According to DFT-PBEsol, a neutral C vacancy defect (v_C) in YC3O6H3 (R3m, No. 160) (26-atom simulation cell, with respect to the elemental phases) has a formation energy of 4.75 eV.
At the DFT-HSE06 level, a neutral Ga vacancy defect (v_Ga) (7-fold site) in Ga11PdCa (P-1, No. 2) (26-atom simulation cell, with respect to the elemental phases) (remark: doubtful: it includes the strain energy of another functional's geometry) shows a formation energy of -0.06 eV.